Within rev-vdW-DF2, the reaction Rh(CH2CHCH2)(CO)2* → Rh(CH2CHCH)(CO)2* + H* on Si-terminated MnP-type RhSi(011) (axes b < a < c) precovered with 3.8 CH2CHCH2 per nm² (in-plane cell area 1.58 nm²) (remark: this method missed its lab check on clean surfaces' barriers; the layer has a lower arrangement that the search missed; the barrier may be far too high, as the path may not begin at the reactant's lowest pose; the barrier may be too low, as DFT didn't follow the whole path) is found to have a forward barrier Ea,fwd, referenced to the adsorbed reactant of 1.30 eV and a transition-state energy relative to that on the clean surface, both referenced to the gas phase of 1.02 eV.